First-principles data

Formula; Case; Theory; Quadrupole coupling eQVzz/h of ¹⁴N [MHz]; Net spin on the atom (in its Voronoi cell) [electrons]
cubic diamond (carbon); defect pair of a substitutional Ge dopant and a substitutional N dopant, charge 0, spin 1/2, about Cs symmetry, nucleus: N with 2 C at 1.43 Å and 1 Ge at 1.73 Å, part of the defect, 2.02 Å from the atom with the most spin; r2SCAN on HSE06 geometries; -4.18; 0.177